1. YRh6Si4 (P-6m2), platinum at the rhodium position (Pt(Rh)) (4-fold site), 1 in 18: SevenNet-l3i5 (machine-learned potential) substitutional energy -0.06 eV
2. Th5Pb4 (P63/mcm), bismuth at the lead position (Bi(Pb)) (8-fold site), 1 in 16: SevenNet-l3i5 (machine-learned potential) substitutional energy -0.53 eV
3. Ag4Cl3Br (I-42m), sulfur at the chlorine position (S(Cl)) (site 2 of 2), 1 in 12: HSE (remark: doubtful: the k-mesh, or the interpolation on it, may be too coarse) substitutional energy 2.17 eV
4. delafossite AgInO2 (R-3m), Sb substituting for In, 1 in 7: GGA-PBEsol substitutional energy 1.19 eV
5. L12 NbRu3 (Pm-3m), Pb substituting for Nb, 1 in 8: r²SCAN (remark: doubtful) substitutional energy 2.99 eV
6. MgVO3 (Cmcm), molybdenum at the vanadium position (Mo(V)), 1 in 6: BEEF-vdW (remark: doubtful: it includes the strain energy of another functional's geometry) substitutional energy 2.63 eV
7. ZrTiMoCu (F-43m), Hf substituting for Ti, 1 in 8: BEEF-vdW (remark: doubtful: it includes the strain energy of another functional's geometry) substitutional energy -0.06 eV
8. WMo3Se6Te2 (Pmm2), Br substituting for Te, 1 in 4: optB88-vdW (remark: doubtful: it includes the strain energy of another functional's geometry) substitutional energy -0.10 eV